When pyrite-type NiAs2 (Pa-3) is calculated with PET-OMat-S (machine-learned potential), the enthalpy of formation is -0.24 eV atom⁻¹.